## H4CoO2BrCl in Cm
GGA-PBE results
hole effective mass (harmonic mean over directions): 3.612 m_e
largest local spin magnetic moment μ_spin: 2.436 μB

## GaAlN2 in Pm
GGA-PBEsol results
remark: doubtful
hole effective mass (harmonic mean over directions): 0.848 m_e

## AlIn5N6 in P-4m2
WC results
remark: doubtful: so small a gap may close between the k-points
calculated band-gap energy: 0.10 eV

## AlTiCo in F-43m
GGA-PBEsol results
volume per atom: 16.1 Å3/atom

## Ru4Ge3C in R3
r²SCAN results
remark: doubtful: the gap is so narrow that the bands may be crossed or inverted
calculated band-gap energy: 0.07 eV

## CaF2 in Pmc2_1
PW91 results
relative energy E_rel (reference: Pnma structure): 130.8 meV/atom

## ordered Sn0.5Ge0.25Si0.25 in Pmm2
PET-MAD-S 1.6 (machine-learned potential) results
formation enthalpy: 0.12 eV/atom

## β-Nb2N
DFT-LDA results
remark: doubtful: the k-mesh, or the interpolation on it, may be too coarse
density of states N(E) averaged over approximately EF ± 0.2 eV: 0.386 states/eV per atom

## Ni6CoPd in R-3m
GGA-PBEsol results
magnetization M: 0.70 μ_B/atom

## 24R-ZnS in R3m, +3% biaxial strain in the (11-20) plane, other dimensions held
GGA-PBE results
mean nearest-neighbor separation: 2.396 Å
shortest S–X distance (X in the first shell): 2.395 Å
longest S–X distance (X = first-shell neighbor): 2.422 Å

## beta-Sn3N4
MACE-MPA-0 (machine-learned potential) results
bulk modulus: 128 GPa
experimental value: Sn3N4 (γ, spinel, Fd-3m): bulk modulus = 149 GPa (equation of state)

## ordered W0.75Mo0.25Se0.5Te1.5 in Pm, -4.5% biaxial strain in the (001) plane, other dimensions held
r2SCAN+D3(BJ) results
mean nearest-neighbor separation: 2.643 Å
shortest Te–X distance (X in the first shell): 2.678 Å
longest Te–X distance (X = first-shell neighbor): 2.759 Å

## Al2GaYN4 in P-42m
RPBE results
hole effective mass (harmonic mean over directions): 1.536 m_e

## PbSn3S2Se2, 2D form, +0.75% biaxial strain in its plane
GGA-PBEsol results
calculated band-gap energy: 1.12 eV

## SnZrSSe3 in P3m1, +1% biaxial strain in the (0001) plane
DFT-LDA results
volume per atom: 24.1 Å3/atom

## L12 Ni3Pt
vdW-DF-cx results
density of states N(E) averaged over approximately EF ± 0.2 eV: 1.652 states/eV per atom
average Fermi velocity: 2.539 10⁵ m/s
spin polarisation near the Fermi level: -61.99 %
largest local spin magnetic moment μ_spin: 0.668 μB